DFT results

Within DFT (r2SCAN), the (111) facet of double perovskite Ba2CoWO6 (remark: may be polar) is found to have a γ_surf of 1.23 J/m^2.
The (001) surface of HoIn15Sb16 (space group Cm) was studied in r²SCAN+rVV10, where its γ_surf equals 0.48 J/m^2.
Within DFT (r2SCAN), the (100) surface of PdGe2Si21O48 (space group C2) is found to have a γ_surf of 1.91 J/m^2.
The (001) facet of ScPtAl (space group Pnma, #62) was studied in DFT (r2SCAN), where its γ_surf equals 1.72 J/m^2.
Within DFT (r2SCAN), the (131) surface of Ti3W13 (space group Amm2) is found to have a γ_surf of 3.54 J/m^2.
The (101) facet of Ag16Zn8Si8Se31S (space group P1, #1) was studied in DFT (r2SCAN), where its γ_surf equals 0.32 J/m^2.
The (01-15) facet of ScTiNi2Sn2 (space group R3m, #160) (no spin) was studied in DFT (r2SCAN), where its γ_surf equals 1.70 J/m^2.
The (110) facet of Nb6RhPd (space group Pm-3, #200) was studied in DFT (r2SCAN), where its γ_surf equals 2.68 J/m^2.
The (112) facet of Ag16InAl15Se8S24 (space group P1, #1) was studied in DFT (r2SCAN), where its γ_surf equals 0.51 J/m^2.
The (010) surface of Mg3Te2Se (space group Cc) was studied in DFT (r2SCAN), where its γ_surf equals 0.42 J/m^2.
The (021) facet of La3Ni3Al (space group Cmcm, #63) (no spin) was studied in DFT (r2SCAN), where its γ_surf equals 0.92 J/m^2.
Within r²SCAN+rVV10, the (201) facet of Ta5W (space group C2/m, #12) is found to have a γ_surf of 3.17 J/m^2.
The (107) surface of Ba3Sr4O7 (space group Immm) was studied in DFT (r2SCAN), where its γ_surf equals 0.47 J/m^2.
Within DFT (r2SCAN), the (112) facet of La3Pd4Ga7 (space group C2/m, #12) is found to have a γ_surf of 0.95 J/m^2.
Within DFT (r2SCAN), the (31-1) facet of Y8C5 (space group C2/m, #12) (remark: perhaps lowered by a distortion) is found to have a γ_surf of 1.38 J/m^2.
The (11-2) surface of PbMg4Ti5O16 (space group Cm) was studied in DFT (r2SCAN) (remark: may be polar), where its γ_surf equals 1.05 J/m^2.